DFT results

LDA gives TiPbCl₃I₃ [P3] (remark: doubtful) an electron effective mass of 4.58 m_e.

GGA-PBE predicts that Zn₂SeTe [P3m1] has an electron effective mass of 0.08 m_e.

GGA-PBEsol gives Cd₂RbCsBr₆ [Fm-3m] an electron effective mass of 0.15 m_e.

r2SCAN+D3(BJ) predicts that a 2D sheet of MoWSSe₃ [Pmn2₁] (2-layer stack) (remark: doubtful) has an electron effective mass of 0.44 m_e.

GGA-PBEsol predicts that Ag3PS3 [R3c] has an electron effective mass of 0.44 m_e.

rev-vdW-DF2 predicts that BiSnSbTe₄ [R3m] (remark: doubtful: the gap is so narrow that the bands may be inverted) has an electron effective mass of 0.10 m_e.

mBJ gives Mg3ZnSO3 [Amm2] an electron effective mass of 0.37 m_e.

GGA-PBEsol predicts that SrPbF4 [R-3m] has an electron effective mass of 0.59 m_e.

r2SCAN+rVV10 predicts that GeSb₂S₂Te₂ [R3m] (remark: doubtful) has an electron effective mass of 0.23 m_e.

GGA-PBE gives ZnMg₂Si₃N₆ [P31m] an electron effective mass of 0.27 m_e.

PBE+D3(BJ) gives a 2D sheet of HfSSe [C2/m] (thickness 1 layer) an electron effective mass of 0.32 m_e.

GGA-PBEsol gives Sc₄Al₂YN₇ [C2/m] an electron effective mass of 0.28 m_e.